* orthorhombic HfNF (space group Fdd2, No. 43): r2SCAN frequency of the lowest Γ-point optical mode 103 cm-1, maximum zone-center phonon frequency without the nonanalytic correction 825 cm-1
* β-Cd3TeO6: HSE06 calculated minimum direct band gap 2.48 eV
* monoclinic In(TeO3)Br (space group P21/c, No. 14): HSE06+D3 calculated minimum direct band gap 4.26 eV, D_calc 6.08 g/cc, ΔE vs. competing phases -5 meV per atom
* hexagonal ordered Ni2Ge0.5Si0.5 (space group P-62m, No. 189): r2SCAN calculated VBM–CBM gap 0.00 eV